{"compound": "Pb2SeTe", "space_group": "R-3m", "system": "+1% biaxial strain in the (0001) plane", "method": "DFT (LDA)", "average volume per atom [A^3/atom]": 29.7}
{"compound": "W2Mo", "space_group": "P-3m1, #164", "method": "DFT-PBEsol", "average volume per atom [A^3/atom]": 15.6}